HISS run on Si5C3Ge2 (space group I-4m2) finished: calculated VBM–CBM gap = 0.0 eV